{"compound": "intermetallic FeCo4Ni7(001) slab", "space_group": "P-1, triclinic", "system": "6.0 Å film", "method": "HSE03", "WF [eV]": 4.43}
{"compound": "intermetallic MnCo8(001) slab", "space_group": "I4/mmm, tetragonal", "system": "5.2 Å film", "method": "r²SCAN", "WF [eV]": 4.30}
{"compound": "intermetallic Mg2LaPt(010) slab", "space_group": "Cmcm, orthorhombic", "system": "15.5 Å film", "method": "r²SCAN", "WF [eV]": 2.64}
{"compound": "barium gold germanide (BaAuGe)", "system": "(11-20) slab, about 9 Å thick (on the ordered crystal's own axes), with Sr for the outermost Ba", "method": "HSE06", "WF [eV]": 3.58}
{"compound": "Ti2VO6", "space_group": "Pnnm", "system": "(010) surface, 9.9 Å film", "method": "PBEsol", "WF [eV]": 5.08}
{"compound": "intermetallic V4Cr3(010) slab", "space_group": "Cm, monoclinic", "system": "4.3 Å film", "method": "BLYP", "WF [eV]": 2.96}
{"compound": "AgC2S2O6F6", "space_group": "P-1, triclinic", "system": "nanosheet, 1 layer", "method": "r2SCAN+rVV10", "WF [eV]": 7.02}
{"compound": "AuSn5P4", "space_group": "I4/mmm", "system": "(110) surface, 11.1 Å film", "method": "r²SCAN", "WF [eV]": 4.52}